[DFT-LDA] Fe2Si (#164), +1% (0001) biaxial strain, out-of-plane dimension fixed: energy relative to the unstrained cell = 4.146 meV/atom, mean in-plane stress, positive in tension = 6.415 GPa
[PET-OMat-S (machine-learned potential)] Cd3MgO4 (#47), +1.5% (001) biaxial strain: energy relative to the unstrained cell = 3.518 meV/atom, mean in-plane stress, positive in tension = 2.921 GPa
[PET-OMAD-S (machine-learned potential)] Mg2Sc2Pt3 (R-3m), +3% biaxial strain in the (0001) plane: energy relative to the unstrained cell = 19.43 meV/atom, mean in-plane stress, positive in tension = 5.528 GPa
[revTPSS] CrAgLiO4 (#82), under uniaxial strain of +1.2% in the [001] direction: energy relative to the unstrained cell = 0.137 meV/atom, uniaxial stress, positive in tension = 0.264 GPa